Crystal; Space group; Method; Result
ScAu6In; No. 12; DFT (r2SCAN); "magnitude of C_Q(In) 83.6 MHz; highest NQR transition frequency for In 12.8 MHz"
C14H10Br2Cu2N4; No. 15; r2SCAN+rVV10; "magnitude of C_Q(Br) 152 MHz; highest NQR transition frequency for Br 82.1 MHz"
LiCaCeCl6; P-31c; r2SCAN+U; "magnitude of C_Q(Ca) 0.080 MHz; highest NQR transition frequency for Ca 0.017 MHz; zz component of the Cl electric-field-gradient tensor in its principal axis system -4.47 ×10²¹ V/m²; quadrupole asymmetry parameter for chlorine 0.90; magnitude of C_Q(Cl) 8.82 MHz; highest NQR transition frequency for Cl 4.98 MHz"
CaNiRhP2; No. 139; DFT (r2SCAN); "magnitude of C_Q(Ni) 6.89 MHz; highest NQR transition frequency for Ni 3.45 MHz; zz component of the Rh electric-field-gradient tensor in its principal axis system 2.97 ×10²¹ V/m²; quadrupole asymmetry parameter for rhodium 0.65"
RbAuO2; No. 63; DFT (r2SCAN); "magnitude of C_Q(O) 8.84 MHz; highest NQR transition frequency for O 2.59 MHz"
Gd(SO4)Cl; P21/c; DFT (r2SCAN); "magnitude of C_Q(S) 3.10 MHz; highest NQR transition frequency for S 1.61 MHz; zz component of the Cl electric-field-gradient tensor in its principal axis system -8.45 ×10²¹ V/m²; quadrupole asymmetry parameter for chlorine 0.54; magnitude of C_Q(Cl) 16.7 MHz; highest NQR transition frequency for Cl 8.74 MHz"
RbSr(BH4)3; Pna21; DFT (r2SCAN); "magnitude of C_Q(Sr) 9.69 MHz; highest NQR transition frequency for Sr 1.53 MHz"
ordered Cs1.5Rb0.5MoO4; No. 164; DFT (r2SCAN); "magnitude of C_Q(Mo) 1.57 MHz; highest NQR transition frequency for Mo 0.472 MHz"
Ga2VMoO6; No. 15; r2SCAN+U; "magnitude of C_Q(V) 7.66 MHz; highest NQR transition frequency for V 1.64 MHz; zz component of the Mo electric-field-gradient tensor in its principal axis system 2.72 ×10²¹ V/m²; quadrupole asymmetry parameter for molybdenum 0.80; magnitude of C_Q(Mo) 1.45 MHz; highest NQR transition frequency for Mo 0.395 MHz"
SrNiGe2Si; No. 107; DFT (r2SCAN); "magnitude of C_Q(Ni) 7.80 MHz; highest NQR transition frequency for Ni 3.90 MHz; zz component of the Ge electric-field-gradient tensor in its principal axis system 11.9 ×10²¹ V/m²; quadrupole asymmetry parameter for germanium 0.31; magnitude of C_Q(Ge) 56.5 MHz; highest NQR transition frequency for Ge 9.35 MHz"
Ta2Cu; No. 140; DFT (r2SCAN); "magnitude of C_Q(Cu) 21.9 MHz; highest NQR transition frequency for Cu 11.0 MHz"
Hf2Ni9Zn; No. 123; DFT (r2SCAN); "magnitude of C_Q(Zn) 0.400 MHz; highest NQR transition frequency for Zn 0.120 MHz"
gamma-MgH2; No. 60; DFT (r2SCAN); "magnitude of C_Q(H) 0.036 MHz; highest NQR transition frequency for H 0.033 MHz"
HfZr2O; No. 52; DFT (r2SCAN); "magnitude of C_Q(Zr) 11.4 MHz; highest NQR transition frequency for Zr 3.08 MHz; zz component of the O electric-field-gradient tensor in its principal axis system -0.58 ×10²¹ V/m²; quadrupole asymmetry parameter for oxygen 0.72; magnitude of C_Q(O) 0.361 MHz; highest NQR transition frequency for O 0.100 MHz"
Sr3MgSb2O9; P-3m1; DFT (r2SCAN); "magnitude of C_Q(Sb) 68.0 MHz; highest NQR transition frequency for Sb 20.4 MHz"
CaCu; Pnma; DFT (r2SCAN); "magnitude of C_Q(Cu) 16.2 MHz; highest NQR transition frequency for Cu 9.27 MHz"